Simulation summary

r2SCAN gives YScCu₂ intermetallic (P4/mmm) a Vzz(Cu) of -1.88 ×10²¹ V/m², an EFG asymmetry (Cu) of 0.94, an abs(CQ) for Cu of 10.0 MHz and a highest pure quadrupole resonance frequency of copper of 5.69 MHz. r2SCAN predicts that BaSr2Al6 (P6/mmm) has a Vzz(Ba) of -4.45 ×10²¹ V/m², an EFG asymmetry (Ba) of 0.00, an abs(CQ) for Ba of 25.4 MHz, a highest pure quadrupole resonance frequency of barium of 12.7 MHz, a Vzz(Sr) of -1.01 ×10²¹ V/m² and an EFG asymmetry (Sr) of 0.00.